DFT results

We ran r²SCAN+U+rVV10 on W₂NI₈ (space group P1̄) and found that its magnetic moment is 0.09 μ_B/atom.